Computed values

- MoS2, sheet, +2.4% biaxial strain in its plane: HSE06@PBE electron affinity 4.14 eV
- Ru2Co4NiPt in P2/m, -3% biaxial strain in the (010) plane: PBE density of electronic states g(E) within roughly 0.2 eV on either side of the Fermi level 1.431 states/eV per atom, spin polarization near the Fermi level -13.89 %, largest single-site spin moment (m_max) 1.639 Bohr magnetons, ⟨σ_∥⟩ (tension positive) -12.97 GPa
- tantalum tetratelluride (TaTe4) in P4/mcc, (001) in-plane biaxial strain of -1.2%: PBEsol (remark: doubtful) wavenumber of the lowest-lying optical phonon at the Brillouin zone centre (negative if imaginary) -108.2 1/cm
- CuF2 in Pbca, -1% uniaxial strain along [100]: r2SCAN+rVV10 net spin moment 0.00 μB/atom
- HgZnS2 in Cm, +3% axial strain along [010] at fixed cross-section: SCAN electron band mass 0.10 m_0
- In5AlP3As3 in P3m1, +3.6% shear strain between [11-20] and [1-100]: PET-OMAD-S (machine-learned potential) E_strain 3.462 meV per atom, shearing stress 1.176 GPa
- antifluorite sodium telluride, uniaxially strained by +0.8% along [111]: PW91 (remark: without LO-TO splitting) highest-frequency Γ mode without LO–TO splitting 157 1/cm
- ZrPb3S8, two-dimensional (2D) nanosheet: LAK valence band maximum below the vacuum level 7.06 eV